rev-vdW-DF2 predicts that the band of the O-H stretch of hydrogen-bonded OH bonded to Si (the lower in wavenumber of 2 such; one mode per cell) at the reacting site after the step O-HfCl3* + glycol → O-HfCl2(OCH2CH2OH)* + HCl (earlier: HfCl4 binds at O-H and loses Cl as HCl) on α-cristobalite SiO2(101) surface with 4.9 single silanol groups per nm² (1.6 nm² surface cell) (remark: the product may have lower forms) has an avg. bond length (stretching bonds) of 1.001 Å.
DFT-PBEsol gives the band of the Si-Cl stretch of Cl bonded to Si (mixed with the motion of the slab's own bonds; 3 modes per cell) at the reacting site after the step SiH2Cl2(g) → SiH2Cl* + Cl* (at two bonded surface atoms (bare Si and bare Si)) on otherwise hydrogen-terminated Si(110) surface (1.3 nm² surface cell) (remark: the product may have lower forms) an avg. bond length (stretching bonds) of 2.077 Å.
DFT-PBEsol gives the band of the antisymmetric C-H stretch of CH3 bonded to C (4 modes per cell) at the reacting site before the step O-AlMe(OiPr)* + H2O → O-Al(OH)(OiPr)* + CH4 (earlier: AlMe2(OiPr) monomer binds at O-H and loses Me as CH4) on amorphous InGaZnO4 surface model (OH coverage = 6.9 nm⁻²) (1.2 nm² surface cell) (remark: one small patch, and a learned potential made the glass) an avg. bond length (stretching bonds) of 1.104 Å.